low-density amorphous structure of InGaZnO$_4$ at 5.24 grams per cubic centimetre, In atom (bonded to 6 O; 3.08 Å from the defect) at interstitial H (charge +1; as a hydroxyl; nearest metals Ga at 2.4 Å, Zn at 2.4 Å, In at 3.1 Å, Ga at 3.3 Å and Ga at 3.3 Å) by HSE06 on r2SCAN geometries (remark: such values missed their lab check, which had only other elements; a learned potential made the glass) -> quadrupole coupling C_Q of ¹¹⁵In -209 MHz